Computed values

With r2SCAN meta-GGA, we obtain for the (001) surface of SrH4N2 (space group I41/amd) (8.2 Å film) an ionisation energy of 4.04 eV. With r2SCAN meta-GGA, we obtain for Y<sub>2</sub>NiCuC (space group P4/mmm) an a of 4.937 Å and a c-axis length of 3.624 Å. Calculations on the La<sub>V</sub> defect in L12 VPd<sub>3</sub> (1 out of 8) with PBEsol+SOC yield a D(E) averaged from about 0.4 eV below to about 0.4 eV above E<sub>F</sub> of 0.950 states/eV per atom, a highest spin magnetic moment among all atomic sites of 1.462 μ_B and a maximum absolute m<sub>orb</sub> over all atomic sites of 0.020 μ_B. With SOGGA, we obtain for a neutral V-on-Mn antisite in VWMoMn (space group F-43m) (32-atom cell) (remark: doubtful: the moment doesn't fit the electron count, so bands are partly filled on this k-mesh) a calculated occupied-unoccupied gap of 0.000 eV. Calculations on the neutral Cu<sub>i</sub> defect in Sn<sub>5</sub>Ge<sub>7</sub> (space group P3m1) (36-atom simulation cell, Sn-rich chemical potentials) with MACE-MPA-0 (machine-learned potential) yield an E<sub>f</sub> of 0.88 eV. With HSE06 hybrid DFT, we obtain for In<sub>2</sub>GaAlS<sub>6</sub> (space group C2/c) a calculated max. energy gap near E<sub>F</sub> of 2.315 eV and a calculated occupied-unoccupied gap of 2.315 eV. Calculations on Li4Ba2As3P (space group Amm2) with r2SCAN meta-GGA yield a cell volume per atom of 21.8 Å³ per atom. Calculations on LaAgGa<sub>2</sub>Al (space group I-4m2) with DFT (PBEsol) yield a D(E) averaged from about 0.2 eV below to about 0.2 eV above E<sub>F</sub> of 0.255 states/eV per atom.